Ca₃PdCu (space group R3); r2SCAN; shear modulus 16 GPa; elastic modulus (E) 42 GPa
Sc₃SiN₂ (space group P6₃/mmc); r2SCAN; shear modulus 114 GPa; elastic modulus (E) 274 GPa
KMgAs (space group P4/nmm); r2SCAN; shear modulus 20 GPa; elastic modulus (E) 49 GPa
La2Ni2Zn (space group Immm); PBEsol; shear modulus 22 GPa; elastic modulus (E) 61 GPa